Compound & Theory & Remark & Result \\
\hline
cubic LiI(100)/cubic Mg3NF3(100) stack, fit 2 & r²SCAN+rVV10 & - & work of separation 0.353 J/m²; shortest distance across 2.02 Å; interface dipole 1.06 eV \\
Au3Al on top of Al2O3 & DFT-r2SCAN & a learned potential made the glass & work function of the parted electrode 4.54 eV; unrelaxed work of separation 1.22 J/m² \\
Fm-3m NaBr(110) on R3m InGaZnO4(11-20) & r²SCAN+rVV10 with HSE06 band edges & - & valence offset (film less substrate) 0.0428 eV; conduction offset (film less substrate) 2.39 eV \\
film of cubic LiBr(100) on cubic LiI(100) & r²SCAN+rVV10 with HSE06 band edges & - & valence offset (film less substrate) -1.37 eV; conduction offset (film less substrate) -0.202 eV \\
Fe(110) bonded to Ca-terminated CaSnO3(010) (orthorhombic perovskite structure) & r²SCAN+rVV10 & this method failed a lab check: a work of adhesion's change between two substrates & work of separation 1.42 J/m²; work of adhesion (at most twice the metal's surface energy) 1.42 J/m²; contact angle 120 degrees \\
cubic CaS(100)/tetragonal BaWO4(001) stack & r²SCAN+rVV10 & - & work of separation 0.875 J/m²; shortest distance across 2.37 Å; interface dipole 0.110 eV \\
antifluorite Ir2P(111)/fluorite ThO2(111) stack & r²SCAN+rVV10 & - & shortest distance across 2.13 Å; interface dipole 1.62 eV \\
antifluorite K2Te(110) with a monoclinic TaAs2(20-1) overlayer & r²SCAN+rVV10 with HSE06 band edges & this method failed a lab check: a barrier's change between two metals on one substrate & electron barrier 1.07 eV; hole barrier 1.72 eV \\
film of hexagonal Na3Sb(0001) on cubic Ge(111) & r²SCAN+rVV10 with HSE06 band edges & - & valence offset (film less substrate) -0.991 eV; conduction offset (film less substrate) -0.774 eV \\
Mg on amorphous HfO2 & DFT-r2SCAN & a learned potential made the glass & work function of the parted electrode 3.58 eV \\
In0.875Ga0.125As–Al0.5Ga0.5As0.5Sb0.5 heterointerface (substrate: In0.375Al0.625As(110)) & HSE06 + SOC & - & electron barrier from the first layer into the second 0.991 eV; hole barrier from the first layer into the second -0.0294 eV; calculated first layer's gap 0.418 eV; calculated second layer's gap 1.38 eV \\
orthorhombic InS(010)/cubic CsCl(110) stack & r²SCAN+rVV10 & - & work of separation 0.345 J/m²; shortest distance across 2.48 Å; interface dipole 2.12 eV \\